First-principles data

Calculations on an O atom (neighbours Ga at 1.90 Å (which has 4 O), Ga at 1.94 Å (5 O), Zn at 2.12 Å (5 O), In at 2.17 Å (6 O)) in a-InGaZnO4 at a low density of 5.53 g/cm³ (non-defective cell, melt-quench realization 5) with r2SCAN (remark: not checked against measurements; a learned potential made the glass) yield an initial-state O 1s binding-energy shift (relative to its element's mean in the defect-free film) of 0.15 eV.